Crystal & Symmetry & System & Functional & Remark & Result \\
\hline
AlPtSr₂ & No. 160 & - & optB88-vdW & - & theoretical band gap 0.00 eV \\
Ca3Bi2 & P-3m1 & - & r2SCAN & doubtful: it relaxed to a cell whose proportions differ from the given one's by over 8% & lowest optical phonon at the zone centre (negative if imaginary) 58.53 cm⁻¹ \\
BrClI₂MgNa₂ & No. 71 & - & r2SCAN & - & volume 30.8 Å³ per atom \\
CaFHO & No. 160 & (0001) biaxial strain, ε = +0.8% & r2SCAN & - & theoretical band gap 5.41 eV \\
CdMgSe₂ & No. 115 & - & r2SCANh & - & theoretical band gap 2.59 eV \\
Nb3In & Pm-3n & at 3 GPa & r2SCAN+SOC & - & density of states within about 0.2 eV of the Fermi level 1.444 states/eV per atom \\
Au3Zn2Al & Cmmm & at 10 GPa & PET-OMat-S (machine-learned potential) & - & volume 15.1 Å³ per atom \\
Ge2TeS2 & Cc & - & HSE06 & - & elastic Debye temperature 124.1 K \\
Co₃Ta₄ & No. 191 & - & r2SCAN & - & energy of formation -0.09 eV per atom \\
AlInN₂ & No. 31 & uniaxially strained by +1.6% along [010] & PBEsol & - & energy relative to the unstrained cell 2.268 meV/atom; uniaxial stress, positive in tension 3.737 GPa \\
HfN₂Nb₂Ti & No. 6 & - & HSE06 & - & energy of formation -1.20 eV per atom \\
CaS₂Sr & No. 166 & - & r2SCAN & - & energy of formation -2.45 eV per atom \\